| crystal | space group | functional | result |
|---|---|---|---|
| KNaBa2V2O8 | No. 164 | DD-r2SCANH with spin-orbit coupling | calculated band gap 7.08 eV |
| Tl3GaS3 | No. 2 | HSE06 | calculated direct band gap 2.14 eV |
| RhZn2 | No. 62 | r2SCAN | net spin moment 0.00 Bohr magnetons per atom |
| Ta2AsSe2 | No. 160 | r2SCAN+D4 | mass density 9.79 g cm⁻³; DOS at EF 0.38 per eV per atom |
| magnesium-doped InP with a dopant concentration of 10^15.5 cm⁻³, grown at 600 °C and anion share 0.7 | - | HSE (33% exact exchange) defect energies in mass action | log10 of the free hole concentration p in cm⁻³ 15.50 |
| InAlS3 | No. 58 | HSE06 | calculated direct band gap 3.04 eV |
| ThSi2PoO8 | No. 119 | r2SCAN | mean atomic volume 13.0 A^3/atom |
| CaLaPtGe | No. 38 | r2SCAN | formation energy per atom -0.97 eV/atom |